Calculated properties

formula & space group & case & method & remark & result \\
\hline
α-Al2O3 & R-3c & As on O's site, net spin 1 μB at charge +4 and 0 μB at charge +3 & DD-r2SCAN & it has rearranged away from the named sites; an unsure charge correction & generalized coordinate change ΔQ, charge states +4/+3 3.52 amu^½ Å; largest shift in atomic position between the relaxed +4 and +3 charge states 0.34 Å \\
quartz (silicon dioxide) & P3221, trigonal & Zr-on-Si substitution next to an Al-on-Si substitution, M_tot = 2 μ_B at q = +1, M_tot = 1 μ_B at q = 0, metastable state at q = +1 & HSE & the same atoms are lower as another defect & generalized coordinate change ΔQ, charge states +1/0 3.45 amu^½ Å; largest shift in atomic position between the relaxed +1 and 0 charge states 0.27 Å \\
anatase (titania) & - & Mn-on-Ti substitution, net spin moment: 3 μB for charge 0, 4 μB for charge -1 & HSE & - & generalized coordinate change ΔQ, charge states 0/-1 1.65 amu^½ Å; largest shift in atomic position between the relaxed 0 and -1 charge states 0.15 Å \\
3C-SiC & F-43m & Cu on Si's site, net spin 2 μB at charge -1 and 1 μB at charge -2 & HISS & the spin is unsure & generalized coordinate change ΔQ, charge states -1/-2 0.78 amu^½ Å; largest shift in atomic position between the relaxed -1 and -2 charge states 0.06 Å \\